First-principles data

Q: What does r2SCAN give for Mo3ZnSi5 (space group I4mm)?
A: The calculated density is 6.66 g cm⁻³, the E_coh per atom is 4.91 eV atom⁻¹ and the N(EF) is 0.626 per eV per atom.

Task: estimate the r2SCAN+rVV10 result for Sr6Mg2Sb2Te5 (space group R-3m).
Answer: calculated density 4.65 g cm⁻³, decomposition energy ΔEd (compound minus competing phases) 0 meV atom⁻¹ and E_coh per atom 3.90 eV atom⁻¹

Task: estimate the r2SCAN+D4 result for H2BPO5 (space group P1).
Answer: calculated density 2.39 g cm⁻³ and decomposition energy ΔEd (compound minus competing phases) 13 meV atom⁻¹

Q: What does r2SCAN+rVV10 give for TlAl3V4O16 (space group R-3)?
A: The calculated density is 4.03 g cm⁻³, the decomposition energy ΔEd (compound minus competing phases) is 114 meV atom⁻¹ and the E_coh per atom is 5.80 eV atom⁻¹.

Task: estimate the r2SCAN result for TaRbCO (space group P4/nmm, #129).
Answer: calculated density 6.95 g cm⁻³, decomposition energy ΔEd (compound minus competing phases) 86 meV atom⁻¹, E_coh per atom 6.17 eV atom⁻¹ and N(EF) 0.09 per eV per atom

Q: What does r2SCAN give for PtNiW (space group C2/c, #15)?
A: The calculated density is 17.60 g cm⁻³, the decomposition energy ΔEd (compound minus competing phases) is 33 meV atom⁻¹, the E_coh per atom is 6.29 eV atom⁻¹ and the N(EF) is 0.56 per eV per atom.

Q: What does r2SCAN give for VGaSi₂₂O₄₈ (space group C2, #5)?
A: The calculated density is 2.71 g cm⁻³, the decomposition energy ΔEd (compound minus competing phases) is 25 meV atom⁻¹ and the E_coh per atom is 6.36 eV atom⁻¹.

Task: estimate the r2SCAN+rVV10 result for Ga₂PtNi₂La₅Si₃BrF (space group R3m, #160).
Answer: calculated density 6.59 g cm⁻³, E_coh per atom 5.30 eV atom⁻¹ and N(EF) 0.519 per eV per atom